At the r2SCAN+rVV10 level, monoclinic Rb2Ac2ZrS6 (C2/m, no. 12) shows a calculated smallest valence-to-conduction band separation at the same k-point of 2.63 eV and a calculated Eg (with SOC) of 2.60 eV. According to hybrid DFT (HSE06), monoclinic K3Bi2NpS6 (C2/m, no. 12) has a calculated smallest valence-to-conduction band separation at the same k-point of 2.16 eV.